[r²SCAN] InAu2Te6 (space group P-31m, No. 162): density = 8.51 g/cm³, energy above competing phases = 91 meV/atom, cohesive energy = 2.63 eV/atom, states at Fermi level = 0.51 per eV per atom
[r2SCAN+U] MoO5As (space group Cc, No. 9): volume = 14.1 Å³ per atom